| compound | case | method | total spin moment ms of the cell [μB] | highest spin moment of any atom [μB] |
|---|---|---|---|---|
| BN | point defect Si(B) in a sheet, 1 in 16 | PBE | 1 | 0.250 |